Calculated properties

According to r²SCAN+rVV10, CF3COOH adsorbed on a-Si$_3$N$_4$ slab terminated by NH$_2$ (4.3 nm⁻²) and NH (4.3 nm⁻²) (cell footprint 1.16 nm²) (remark: one patch of a glass that a learned potential made; the slab has a lower form) has a shortest distance from the molecule's H to the surface's N of 1.73 Å, a shortest distance from the molecule's O to the surface's H of 2.28 Å, a percentage elongation of the most stretched O-H bond of the adsorbate of 6 % and an adsorbate net charge from Bader analysis of -0.11 e.